DFT results

Compound	Symmetry	Case	Method	Remark	Result
Zr3Co2Cu3	P31m	neutral Cu-on-Zr antisite, 24-atom cell, from the pure elements	rev-vdW-DF2	doubtful: it includes the strain energy of another functional's geometry	formation energy 1.64 eV
AtPZn<sub>2</sub>	I-42d	-	PET-MAD-S 1.6 (machine-learned potential)	-	elastic constant C44 26.08 GPa; Poisson's ratio (Hill average) 0.301; longitudinal speed of sound in a polycrystal 3.450 km/s; transverse speed of sound in a polycrystal 1.840 km/s; elastic Debye temperature 205.0 K
NiCuIn4	-	(101) film, about 7 Å thick ({111} on the underlying cubic axes), with Au for the outermost In	r²SCAN	-	work function 4.80 eV
LaNaSe<sub>2</sub>	R-3m	neutral V<sub>La</sub>, 52-atom cell	TM	-	net spin moment of the cell 3 μB; largest spin moment on one atom 0.242 μB
AlBiTe<sub>3</sub>	P2<sub>1</sub>/m	(010) surface, 12.4 Å film	LDA	-	calculated band gap 1.04 eV
MoNb<sub>14</sub>Ta	P4/mmm	neutral V<sub>Nb</sub> (site 4 of 5), 32-atom cell	r²SCAN	-	density of states within about 0.4 eV of the Fermi level 1.181 states/eV per atom
hexagonal perovskite Ba<sub>5</sub>Nb<sub>4</sub>O<sub>15</sub>	-	Ta<sub>Nb</sub> (3-fold site), 1 in 4	r²SCAN	-	lattice constant a 5.808 Å; lattice constant c 11.83 Å; mean distance from the doped site to its 3 nearest neighbours 1.859 Å; change in volume per atom 0.092 %
AsCoO<sub>4</sub>	C2/m	-	r²SCAN	-	electron effective mass 1.10 electron masses